DFT results

reaction 2 Ru(dmbd)(CO)3(g) + 3 SiH4(g) → Ru2Si3(s) + 4 CH3CCH(g) + 6 CO(g) + 8 H2(g), dmbd: 2,3-dimethylbutadiene by optB88-vdW//rev-vdW-DF2 (remark: this method missed its lab check, putting depositions too far uphill) -> reaction energy without zero-point or thermal corrections 10.02 eV, reaction Gibbs energy at 200 °C with all gaseous species at partial pressures of 1 bar 0.16 eV, reaction Gibbs energy at 300 °C with all gaseous species at partial pressures of 1 bar -1.63 eV, reaction Gibbs energy at 400 °C with all gaseous species at partial pressures of 1 bar -3.43 eV